First-principles data

formula  symmetry  theory  result
SrYPt4  F-43m  r²SCAN  absorptive part of the interband relative permittivity at 3 eV 13; absorptive part of the interband relative permittivity at 5 eV 5.1
Zr2Ru5GaB2  P4/mbm  r²SCAN  absorptive part of the interband relative permittivity at 0.5 eV 52; absorptive part of the interband relative permittivity at 0.75 eV 35; absorptive part of the interband relative permittivity at 1 eV 26; absorptive part of the interband relative permittivity at 1.25 eV 22; absorptive part of the interband relative permittivity at 1.5 eV 18; absorptive part of the interband relative permittivity at 2 eV 19
Ca2Pt2Cd  Immm  r²SCAN  absorptive part of the interband relative permittivity at 3 eV 9.2; absorptive part of the interband relative permittivity at 5 eV 5.5
DyAgPb  P63mc  r²SCAN  absorptive part of the interband relative permittivity at 0.5 eV 4.3; absorptive part of the interband relative permittivity at 0.75 eV 12; absorptive part of the interband relative permittivity at 1 eV 25; absorptive part of the interband relative permittivity at 1.25 eV 17; absorptive part of the interband relative permittivity at 1.5 eV 17; absorptive part of the interband relative permittivity at 2 eV 30
ZrPt9Al2  P4/mmm  r²SCAN  absorptive part of the interband relative permittivity at 0.5 eV 26; absorptive part of the interband relative permittivity at 0.75 eV 31; absorptive part of the interband relative permittivity at 1 eV 29; absorptive part of the interband relative permittivity at 1.25 eV 28; absorptive part of the interband relative permittivity at 1.5 eV 25; absorptive part of the interband relative permittivity at 2 eV 33
Ag2PbPdBr8  P2/m  r2SCAN+rVV10  absorptive part of the interband relative permittivity at 0.5 eV 15; absorptive part of the interband relative permittivity at 0.75 eV 13; absorptive part of the interband relative permittivity at 1 eV 7.8; absorptive part of the interband relative permittivity at 1.25 eV 13; absorptive part of the interband relative permittivity at 1.5 eV 9.6; absorptive part of the interband relative permittivity at 2 eV 5.0
Er4Ni13C4  Cmmm  r²SCAN  absorptive part of the interband relative permittivity at 0.5 eV 73; absorptive part of the interband relative permittivity at 0.75 eV 49; absorptive part of the interband relative permittivity at 1 eV 34; absorptive part of the interband relative permittivity at 1.25 eV 27; absorptive part of the interband relative permittivity at 1.5 eV 23; absorptive part of the interband relative permittivity at 2 eV 19
BaPd5  P6/mmm  r²SCAN  absorptive part of the interband relative permittivity at 3 eV 11; absorptive part of the interband relative permittivity at 5 eV 5.9
Ti3Mn2Rh  P4/mmm  r²SCAN  absorptive part of the interband relative permittivity at 0.5 eV 59; absorptive part of the interband relative permittivity at 0.75 eV 44; absorptive part of the interband relative permittivity at 1 eV 36; absorptive part of the interband relative permittivity at 1.25 eV 34; absorptive part of the interband relative permittivity at 1.5 eV 32; absorptive part of the interband relative permittivity at 2 eV 25
Mg4Au2Sn  R-3m  r²SCAN  absorptive part of the interband relative permittivity at 3 eV 6.9; absorptive part of the interband relative permittivity at 5 eV 3.5
CaMg2Au8  C2/m  r²SCAN  absorptive part of the interband relative permittivity at 0.5 eV 102; absorptive part of the interband relative permittivity at 0.75 eV 55; absorptive part of the interband relative permittivity at 1 eV 42; absorptive part of the interband relative permittivity at 1.25 eV 41; absorptive part of the interband relative permittivity at 1.5 eV 29; absorptive part of the interband relative permittivity at 2 eV 14
ZrNbAl4  F-43m  r²SCAN  absorptive part of the interband relative permittivity at 0.5 eV 80; absorptive part of the interband relative permittivity at 0.75 eV 37; absorptive part of the interband relative permittivity at 1 eV 28; absorptive part of the interband relative permittivity at 1.25 eV 21; absorptive part of the interband relative permittivity at 1.5 eV 20; absorptive part of the interband relative permittivity at 2 eV 25
RbUSeS  R3m  r2SCAN+rVV10  absorptive part of the interband relative permittivity at 3 eV 0.34; absorptive part of the interband relative permittivity at 5 eV 4.7
MgNiIrIn  F-43m  r²SCAN  absorptive part of the interband relative permittivity at 0.5 eV 133; absorptive part of the interband relative permittivity at 0.75 eV 42; absorptive part of the interband relative permittivity at 1 eV 36; absorptive part of the interband relative permittivity at 1.25 eV 23; absorptive part of the interband relative permittivity at 1.5 eV 20; absorptive part of the interband relative permittivity at 2 eV 16
HfTaNi6  P-6m2  r²SCAN  absorptive part of the interband relative permittivity at 0.5 eV 17; absorptive part of the interband relative permittivity at 0.75 eV 24; absorptive part of the interband relative permittivity at 1 eV 20; absorptive part of the interband relative permittivity at 1.25 eV 38; absorptive part of the interband relative permittivity at 1.5 eV 42; absorptive part of the interband relative permittivity at 2 eV 32
BaLaMg2  P4/mmm  r²SCAN  absorptive part of the interband relative permittivity at 0.5 eV 52; absorptive part of the interband relative permittivity at 0.75 eV 42; absorptive part of the interband relative permittivity at 1 eV 26; absorptive part of the interband relative permittivity at 1.25 eV 20; absorptive part of the interband relative permittivity at 1.5 eV 18; absorptive part of the interband relative permittivity at 2 eV 14
MgNiSi  I4/mmm  r²SCAN  absorptive part of the interband relative permittivity at 0.5 eV 32; absorptive part of the interband relative permittivity at 0.75 eV 21; absorptive part of the interband relative permittivity at 1 eV 14; absorptive part of the interband relative permittivity at 1.25 eV 15; absorptive part of the interband relative permittivity at 1.5 eV 17; absorptive part of the interband relative permittivity at 2 eV 9.7
YMg2Au  F-43m  r²SCAN  absorptive part of the interband relative permittivity at 3 eV 18; absorptive part of the interband relative permittivity at 5 eV 6.3
NiHfTe  Cmcm  r2SCAN+rVV10  absorptive part of the interband relative permittivity at 0.5 eV 18; absorptive part of the interband relative permittivity at 0.75 eV 8.6; absorptive part of the interband relative permittivity at 1 eV 6.3; absorptive part of the interband relative permittivity at 1.25 eV 6.7; absorptive part of the interband relative permittivity at 1.5 eV 5.7; absorptive part of the interband relative permittivity at 2 eV 11
ZrOsP  P-62m  r²SCAN  absorptive part of the interband relative permittivity at 0.5 eV 24; absorptive part of the interband relative permittivity at 0.75 eV 37; absorptive part of the interband relative permittivity at 1 eV 28; absorptive part of the interband relative permittivity at 1.25 eV 27; absorptive part of the interband relative permittivity at 1.5 eV 20; absorptive part of the interband relative permittivity at 2 eV 20
LiPdPb  P63/mmc  r²SCAN  absorptive part of the interband relative permittivity at 0.5 eV 59; absorptive part of the interband relative permittivity at 0.75 eV 39; absorptive part of the interband relative permittivity at 1 eV 24; absorptive part of the interband relative permittivity at 1.25 eV 25; absorptive part of the interband relative permittivity at 1.5 eV 20; absorptive part of the interband relative permittivity at 2 eV 7.6
SrTiNiP2  I-4m2  r²SCAN  absorptive part of the interband relative permittivity at 0.5 eV 16; absorptive part of the interband relative permittivity at 0.75 eV 13; absorptive part of the interband relative permittivity at 1 eV 11; absorptive part of the interband relative permittivity at 1.25 eV 13; absorptive part of the interband relative permittivity at 1.5 eV 16; absorptive part of the interband relative permittivity at 2 eV 11
Pr4CuBr5  C2/m  r2SCAN+rVV10  absorptive part of the interband relative permittivity at 0.5 eV 27; absorptive part of the interband relative permittivity at 0.75 eV 17; absorptive part of the interband relative permittivity at 1 eV 7.5; absorptive part of the interband relative permittivity at 1.25 eV 4.4; absorptive part of the interband relative permittivity at 1.5 eV 3.7; absorptive part of the interband relative permittivity at 2 eV 3.2
BaSn2P2  R-3m  r2SCAN+rVV10  absorptive part of the interband relative permittivity at 0.5 eV 1.5; absorptive part of the interband relative permittivity at 0.75 eV 3.1; absorptive part of the interband relative permittivity at 1 eV 5.6; absorptive part of the interband relative permittivity at 1.25 eV 9.4; absorptive part of the interband relative permittivity at 1.5 eV 14; absorptive part of the interband relative permittivity at 2 eV 15
BaRhAs2  Fmm2  r²SCAN  absorptive part of the interband relative permittivity at 0.5 eV 24; absorptive part of the interband relative permittivity at 0.75 eV 17; absorptive part of the interband relative permittivity at 1 eV 20; absorptive part of the interband relative permittivity at 1.25 eV 18; absorptive part of the interband relative permittivity at 1.5 eV 11; absorptive part of the interband relative permittivity at 2 eV 11
LaMg2PtIn  I4mm  r²SCAN  absorptive part of the interband relative permittivity at 3 eV 9.3; absorptive part of the interband relative permittivity at 5 eV 5.1
Zr4Pt  I4/m  r²SCAN  absorptive part of the interband relative permittivity at 3 eV 13; absorptive part of the interband relative permittivity at 5 eV 11
SrCaZn2Ga2  P-3m1  r²SCAN  absorptive part of the interband relative permittivity at 3 eV 9.4; absorptive part of the interband relative permittivity at 5 eV 4.5
V4Al2CN  P-3m1  r²SCAN  absorptive part of the interband relative permittivity at 0.5 eV 49; absorptive part of the interband relative permittivity at 0.75 eV 29; absorptive part of the interband relative permittivity at 1 eV 25; absorptive part of the interband relative permittivity at 1.25 eV 22; absorptive part of the interband relative permittivity at 1.5 eV 18; absorptive part of the interband relative permittivity at 2 eV 13
SrPd2Al9  I41/amd  r²SCAN  absorptive part of the interband relative permittivity at 0.5 eV 140; absorptive part of the interband relative permittivity at 0.75 eV 76; absorptive part of the interband relative permittivity at 1 eV 57; absorptive part of the interband relative permittivity at 1.25 eV 47; absorptive part of the interband relative permittivity at 1.5 eV 39; absorptive part of the interband relative permittivity at 2 eV 26
ZrNiRhCu  Pmmm  r²SCAN  absorptive part of the interband relative permittivity at 3 eV 25; absorptive part of the interband relative permittivity at 5 eV 8.5
La2RuPd  P4/mmm  r²SCAN  absorptive part of the interband relative permittivity at 0.5 eV 56; absorptive part of the interband relative permittivity at 0.75 eV 65; absorptive part of the interband relative permittivity at 1 eV 52; absorptive part of the interband relative permittivity at 1.25 eV 31; absorptive part of the interband relative permittivity at 1.5 eV 25; absorptive part of the interband relative permittivity at 2 eV 24